Calculated properties

At the rev-vdW-DF2 level, CH3 adsorbed on Al/Co-terminated CoAl(110) precovered with 17.6 Co per nm² (0.91 nm² cell) shows a shortest bond from adsorbate C to surface Co of 2.07 Å and a longest C-H bond length within the adsorbate of 1.13 Å.